{"compound": "tetragonal Ba-Sr-In compound Ba2SrIn", "space_group": "I-4, tetragonal", "method": "MS-B86bl", "mean density of states in a window of roughly ±0.4 eV centred on EF [states/eV per atom]": 1.263}
{"compound": "Ca2NiSn2", "space_group": "C2/m", "system": "Al substituting for Sn (9-fold site), 1 in 12", "method": "HSE", "mean density of states in a window of roughly ±0.4 eV centred on EF [states/eV per atom]": 0.423}
{"compound": "tetragonal SrPdGe3 (strontium palladium germanide)", "space_group": "I4mm, tetragonal", "system": "Cd_{Pd}, 1 in every 5 substituted", "method": "optB86b-vdW", "mean density of states in a window of roughly ±0.4 eV centred on EF [states/eV per atom]": 0.317}
{"compound": "rhombohedral Y8SbTe4Se3", "space_group": "R-3m, rhombohedral", "system": "Br_{Te} (site 1 of 2), 1 in every 8 substituted", "method": "HISS", "mean density of states in a window of roughly ±0.4 eV centred on EF [states/eV per atom]": 0.369}
{"compound": "orthorhombic Ag2Cu2O3 (silver copper oxide)", "space_group": "Fddd, orthorhombic", "system": "N_{O} (next to 4 Cu), 1 in every 12 substituted", "method": "GGA-PBEsol", "mean density of states in a window of roughly ±0.4 eV centred on EF [states/eV per atom]": 0.343, "degree of spin polarisation around EF [%]": 4.38, "M_tot per cell [Bohr magnetons]": 2.003, "largest local magnetic moment (spin contribution) [Bohr magnetons]": 0.280}
{"compound": "triclinic In2Al4N3P3", "space_group": "P1, triclinic", "method": "DFT-LDA", "mean density of states in a window of roughly ±0.4 eV centred on EF [states/eV per atom]": 0.110}
{"compound": "Ti3Se4", "space_group": "P63/m", "method": "DFT-LDA", "mean density of states in a window of roughly ±0.4 eV centred on EF [states/eV per atom]": 0.616}
{"compound": "L12 Au3Cu", "system": "Re_{Cu}, 1 in every 8 substituted", "method": "HSE", "mean density of states in a window of roughly ±0.4 eV centred on EF [states/eV per atom]": 0.359}
{"compound": "B1 chromium(III) nitride", "system": "Au_{Cr}, 1 in every 16 substituted", "method": "r²SCAN", "remark": "not the ground state", "mean density of states in a window of roughly ±0.4 eV centred on EF [states/eV per atom]": 0.402, "degree of spin polarisation around EF [%]": 68.43, "M_tot per cell [Bohr magnetons]": 43.9, "largest local magnetic moment (spin contribution) [Bohr magnetons]": 2.682}
{"compound": "orthorhombic In4N2AsSb", "space_group": "Pmm2, orthorhombic", "system": "neutral V_{Sb}, 32-atom simulation cell", "method": "PBEsol+D3", "mean density of states in a window of roughly ±0.4 eV centred on EF [states/eV per atom]": 0.233}
{"compound": "Ca2Pt4Zn3Ga", "space_group": "P-4m2", "method": "r²SCAN", "mean density of states in a window of roughly ±0.4 eV centred on EF [states/eV per atom]": 0.312}
{"compound": "YPdBC", "space_group": "P4/nmm", "system": "neutral B-on-C antisite, 32-atom cell", "method": "GGA-PBEsol", "mean density of states in a window of roughly ±0.4 eV centred on EF [states/eV per atom]": 0.230}
{"compound": "orthorhombic Sr-Zn-Ga compound SrZnGa", "space_group": "Imm2, orthorhombic", "system": "neutral V_{Sr} (16-fold site), 24-atom simulation cell", "method": "r²SCAN", "mean density of states in a window of roughly ±0.4 eV centred on EF [states/eV per atom]": 0.379}
{"compound": "monoclinic Ge4Si11C", "space_group": "Cm, monoclinic", "system": "neutral V_{Si} (site 3 of 11), 32-atom simulation cell", "method": "DFT-LDA", "mean density of states in a window of roughly ±0.4 eV centred on EF [states/eV per atom]": 0.161}
{"compound": "monoclinic In3AlGa2N5As", "space_group": "Cm, monoclinic", "method": "BLYP", "mean density of states in a window of roughly ±0.4 eV centred on EF [states/eV per atom]": 0.079}
{"compound": "monoclinic Nb-Mn-Co compound Nb3Mn2Co7", "space_group": "C2/m, monoclinic", "method": "GGA-PBEsol", "mean density of states in a window of roughly ±0.4 eV centred on EF [states/eV per atom]": 1.274, "degree of spin polarisation around EF [%]": 1.09, "largest local magnetic moment (spin contribution) [Bohr magnetons]": 1.395}
{"compound": "tetragonal WTiO4 (tungsten titanium oxide)", "space_group": "I-4m2, tetragonal", "method": "BLYP", "mean density of states in a window of roughly ±0.4 eV centred on EF [states/eV per atom]": 0.414}
{"compound": "ZrInSn", "space_group": "Cmcm", "method": "r²SCAN", "mean density of states in a window of roughly ±0.4 eV centred on EF [states/eV per atom]": 0.459}
{"compound": "tetragonal Nb-V compound Nb7V", "space_group": "I4/mmm, tetragonal", "method": "vdW-DF2", "mean density of states in a window of roughly ±0.4 eV centred on EF [states/eV per atom]": 1.482}
{"compound": "tetragonal Co-Pt-Sn compound CoPt6Sn", "space_group": "P4/mmm, tetragonal", "system": "neutral C_{i}, 32-atom simulation cell", "method": "GGA-PBEsol", "mean density of states in a window of roughly ±0.4 eV centred on EF [states/eV per atom]": 0.960, "degree of spin polarisation around EF [%]": -0.43, "largest local magnetic moment (spin contribution) [Bohr magnetons]": 2.167}
{"compound": "hexagonal Ti-Pt-Ga compound TiPtGa", "space_group": "P6_3/mmc, hexagonal", "system": "Zr_{Ti}, 1 in every 12 substituted", "method": "GGA-PBEsol", "mean density of states in a window of roughly ±0.4 eV centred on EF [states/eV per atom]": 0.639}
{"compound": "MnFe2Si", "space_group": "Fm-3m", "system": "Pb substituting for Si, 1 in 8", "method": "GGA-PBEsol", "mean density of states in a window of roughly ±0.4 eV centred on EF [states/eV per atom]": 0.804, "degree of spin polarisation around EF [%]": 78.33, "M_tot per cell [Bohr magnetons]": 24.02, "largest local magnetic moment (spin contribution) [Bohr magnetons]": 2.527}
{"compound": "hexagonal Co3Si (cobalt silicide)", "space_group": "P6_3/mmc, hexagonal", "system": "Ge_{Si}, 1 in every 6 substituted", "method": "GGA-PBEsol", "mean density of states in a window of roughly ±0.4 eV centred on EF [states/eV per atom]": 1.373}
{"compound": "Ir4Cd3Si", "space_group": "Fmmm", "method": "HSE12s", "mean density of states in a window of roughly ±0.4 eV centred on EF [states/eV per atom]": 0.258}